First-principles data

Calculations on CuAu-ordered GaInSb₂ (space group P4̄m2, #115) with r²SCAN (remark: without LO-TO splitting) yield an ω_max(Γ) of 197 cm^-1.

With SevenNet-l3i5+D3(BJ) (machine-learned potential), we obtain for LuScO2Cl2 (space group P4mm) (remark: doubtful: it relaxed to a cell whose proportions differ from the given one's by over 8%; without LO-TO splitting) an ω_max(Γ) of 562 cm^-1.